Compound; Case; Method; Remark; Thermodynamic charge-state transition energy (+1/-1) from the top of the germanium valence band [eV]; Thermodynamic charge-state transition energy (0/-1) from the top of the germanium valence band [eV]
Ge dangling bond (backed by two Ge and one O) with added O near the interface of GeO2 on Ge(001); 0.8 Å from interface 1 on the Ge side; r2SCAN; "one site in one model; one charge is only metastable; a lower structure may be missing; the passivant also bonds to other atoms; includes a wider rearrangement of the stack; its depth differs with its charge; the same calculation in HSE06 missed its lab check"; -0.08; -0.26